Simulation summary

1. single layer of Ga₂S₃ adopting an α-In₂Se₃-type lattice, at -2% biaxial strain, uniform polarization reversal at fixed lattice, starting with the fourfold metal below and sixfold above, s is the path length over all atoms: r2SCAN+rVV10 (remark: not checked against measurements) electrostatic potential difference Δφ at reaction coordinate s = 0.29 Å, vacuum above minus below -1.65 V, electrostatic potential difference Δφ at reaction coordinate s = 0.57 Å, vacuum above minus below -1.56 V, electrostatic potential difference Δφ at reaction coordinate s = 0.84 Å, vacuum above minus below -1.34 V, electrostatic potential difference Δφ at reaction coordinate s = 1.12 Å, vacuum above minus below -1.04 V, electrostatic potential difference Δφ at reaction coordinate s = 1.39 Å, vacuum above minus below -0.67 V, electrostatic potential difference Δφ at reaction coordinate s = 1.64 Å, vacuum above minus below -0.31 V